Simulation summary

amorphous In-Ga-Zn oxide (In:Ga:Zn = 1:1:4), O atom (bonded to 2 Ga and 1 Zn; 3.82 Å from the defect) at an O vacancy with one H 4.2 Å away (charge -1; as H on metal; the missing O was bonded to 1 In and 3 Zn; the metals nearest to the vacant site are Ga at 1.5 Å, In at 1.8 Å, Zn at 2.5 Å, Zn at 2.6 Å and Zn at 3.3 Å) by r2SCAN (remark: not checked against measurements; a learned potential made the glass; metals trap two of the electrons, and in HSE06 such forms are almost never as stable as charge +1; without the cell's charged background, about 0.2 eV higher per unit of positive charge; with the core hole its sign may differ) → initial-state O 1s core-level shift (CLS) from the mean O binding energy in the defect-free film 0.15 eV, ΔEB(O 1s, initial state) with respect to the same site in the defect-free cell -0.08 eV
(100)-oriented LiF surface, ligand transfer F* + SiFCl3 → Cl* + SiF2Cl2, which hands Cl to a top Li atom (originally bonded to 5 F), 1.18 nm² supercell by transition-state theory on r²SCAN+rVV10 (remark: this method missed its lab check on barriers; a lower path may exist; the saddle may be that of another motion) → log10 of the reaction rate per free site (s⁻¹) from the gas at 1 Torr and 150 °C -5.4, log10 of the reaction rate per free site (s⁻¹) from the gas at 1 Torr and 250 °C -4.2, log10 of the reaction rate per free site (s⁻¹) from the gas at 1 Torr and 350 °C -3.4, log10 of the rate coefficient in s⁻¹ for crossing the activation barrier from the adsorbed state, 150 °C 1.5, log10 of the rate coefficient in s⁻¹ for crossing the activation barrier from the adsorbed state, 250 °C 3.5, log10 of the rate coefficient in s⁻¹ for crossing the activation barrier from the adsorbed state, 350 °C 4.8
bare Ir(111), ordered monolayer of the alkyne C12H5F17 (R-C≡CH → RCC* + ½ H2, R = 1H,1H,2H,2H-perfluorodecyl), 2.62 molecules per nm², 1 per cell by r²SCAN+rVV10 on rev-vdW-DF2 geometries (remark: not checked against measurements; a thicker slab probably binds a little more strongly) → grafting energy per molecule from the vapour onto the ungrafted surface (favourable when negative) -2.91 eV
amorphous Pd₈₀Si₂₀ with one Pd atom replaced by Mg, average over sites by r2SCAN (remark: this method missed its lab check; a learned potential made the glass; some hops differ from the host atom's; only 1 site gave a value; sites were chosen for an easy hop of the host's atom) → activation energy offset from palladium self-diffusion by vacancy hopping (migration energy difference minus vacancy binding energy) -0.20 eV
tetragonal (P42/nmc) ZrO2 with Sc on 6.25% of the cation sites and Mo on 3.12% of the cation sites, stress-free, one quasi-random Zr29Sc2MoO64 cell by HSE06 on r²SCAN+rVV10 geometries (remark: not checked against measurements) → calculated band gap Eg (counting any defect levels) 3.7 eV
4H-silicon carbide (P6₃mc), complex of substitutional aluminum on the silicon site and substitutional aluminum on the silicon site (AlSi–AlSi), 4H polytype, charge -1, spin 1/2, on the hexagonal site of Si and the hexagonal site of Si, about Cs symmetry, nucleus: Si with 4 C at 1.87 to 1.90 Å, 4.77 Å from the atom with the most spin, mean of 2 alike by PBEsol on HSE06 geometries (remark: rough, as it's sensitive to the k-mesh; the isotropic part lacks core polarization) → isotropic part of the ²⁹Si hyperfine tensor 8.28 MHz, ²⁹Si anisotropic HFCC A_aniso (A∥ = A_iso + 2A_aniso) -2.47 MHz
bixbyite In2O3 (Ia-3), Al on In's site next to Mo on In's site, charge +2, spin 1/2, on the In site with 6 O at a mean 2.18 Å and the In site with 6 O at a mean 2.19 Å, about C1 symmetry, nucleus: Al with 5 O at 1.83 to 1.97 Å, part of the defect, 3.53 Å from the atom with the most spin by PBEsol on HSE06 geometries (remark: rough, as it's sensitive to the k-mesh; the isotropic part lacks core polarization) → isotropic ²⁷Al HFCC 3.31 MHz, axial part b of the aluminum-27 hyperfine interaction (A∥ = A_iso + 2b) 0.46 MHz
RuCl₂(CO)₃ on the (0001) surface of ruthenium precovered with 13.8 aluminum atoms per nm², supercell area of 1.02 nm² by rev-vdW-DF2 (remark: this method missed its lab check on clean surfaces; an adsorbed state may be short-lived; it may split as it lands) → energy of adsorption (negative = exothermic) -3.50 eV, shift in adsorption energy vs. the clean surface (positive if weaker) 1.33 eV
hydroxylated monoclinic-phase HfO₂(1̄11) at 2.3 terminal plus 2.3 bridging OH per nm², reaction OH* + HCOOH → O2CH* + H2O (surface group's replacement), cell area 1.31 nm² by r²SCAN+rVV10 (remark: not checked against measurements; no saddle was found) → ETS − EIS (activation barrier from the start of the path) 0.00 eV, overall energy barrier including desorption (largest rise from any state to a subsequent one) 1.05 eV
adsorbate-free β-Ga₂O₃(010), surface O atom (bonded to Ga, and to Zr of the adsorbate; 1.1 Å above the adsorbate-free surface's top heavy atom) beside reacted ZrCl4 (split into Cl3Zr (on Ga and O) and Cl (on Ga)), adsorption density 0.73 nm⁻² by PBEsol ΔSCF on r²SCAN+rVV10 geometries (remark: its lab check passed, but had no case like this; the surface is metastable, as it has a lower form; other products may be lower) → O 1s core-level binding energy (CLBE, from the surface's pre-adsorption vacuum level, aligned to one measured peak) 535.80 eV, O 1s CLS relative to the substrate component -0.62 eV
molybdenum (Im3̄m), ordered Rh-for-Mo substitution (1 per 16 Mo sites), uncharged Mo₁₅Rh ordered cell, symmetry Pm-3m, pulled along [100] under uniaxial stress by r2SCAN → ε_trans (⊥ load, ⊥ [010]) at ε_axial = +1% -0.3 %, ε_trans (⊥ load, ⊥ [010]) at ε_axial = +2.5% -0.7 %, ε_trans (⊥ load, ⊥ [010]) at ε_axial = +5% -1.3 %, ε_trans (⊥ load, ⊥ [010]) at ε_axial = +7.5% -2.0 %, ε_trans (⊥ load, ⊥ [010]) at ε_axial = +10% -2.8 %, ε_trans (⊥ load, ⊥ [010]) at ε_axial = +11.2% -3.2 %
amorphous Ga-Zn oxide (Ga:Zn = 2:1), O atom (bonded to 2 Ga and 1 Zn; 3.42 Å from the defect) at an O vacancy (charge 0; the missing O was bonded to 2 Ga and 1 Zn; nearest metals Ga at 1.5 Å, Ga at 1.7 Å, Zn at 2.6 Å, Zn at 3.2 Å and Ga at 3.6 Å) by r2SCAN (remark: not checked against measurements; a learned potential made the glass; with the core hole its sign may differ) → initial-state O 1s core-level shift (CLS) from the mean O binding energy in the defect-free film 0.74 eV, ΔEB(O 1s, initial state) with respect to the same site in the defect-free cell -0.02 eV
ordered In₀.₂₅Al₀.₇₅P (P4̄3m), substitutional titanium on the aluminum site (TiAl), alloy with ordered site occupancies by DD-RSH-CAM (remark: this method missed its lab check) → highest stable charge state 1 e, lowest thermodynamically stable charge state -1 e
InN(0001) surface with hydrogen adatoms, reaction SiH2Cl2(g) + H* → SiH2Cl* + HCl(g) (exchange with a surface group; the molecule's Cl atom bonds to the surface group's H atom, and the rest of the molecule stays on the surface) at a surface In atom, H coverage of 3/4 monolayer, surface supercell of 1.30 nm² by r²SCAN+rVV10 (remark: not checked against measurements; other bonds change too) → E(separated products) − E(separated reactants) 0.53 eV, reaction energy ΔE, separated reactants → adsorbed products (before desorption) -0.28 eV, product desorption energy 0.82 eV
α-alumina (R3̄c), substitutional palladium on the aluminum site (PdAl), charge -2, spin 1/2, about C1 symmetry, nucleus: O with 3 Al at 1.77 to 1.88 Å and 1 Pd at 2.43 Å, 2.43 Å from the atom with the most spin by HSE06 → ¹⁷O HFC principal value Aii (lowest in magnitude) -1.26 MHz, intermediate-magnitude principal value of the ¹⁷O hyperfine tensor -1.40 MHz, ¹⁷O A-tensor eigenvalue of largest magnitude -7.04 MHz, core correction A1c to the ¹⁷O Fermi-contact hyperfine coupling 1.08 MHz
amorphous indium gallium zinc oxide with an atomic ratio of In:Ga:Zn = 1:2:1, In atom (bonded to 6 O at 2.08 to 2.49 Å), defect-free quenched configuration #7 by LAK on r²SCAN geometries (remark: such values missed their lab check, which had only other elements; a learned potential made the glass; the sign means little, as η is near 1) → ¹¹⁵In NMR quadrupolar coupling parameter C_Q 309 MHz